We ran HSE on Mg on Si's site next to Sc on Si's site in 4H-SiC (P63mc) (4H polytype, charge -1, spin 1, on the hexagonal site of Si and the quasi-cubic site of Si, about C1 symmetry) (remark: such values missed their lab check; the ground state is unsure; not corrected for spin contamination; values under 150 MHz may be the supercell's) and found that its ZFS parameter D (spin-spin only) is -1859 MHz and its absolute value of the rhombic ZFS parameter E (spin-spin part) is 88 MHz.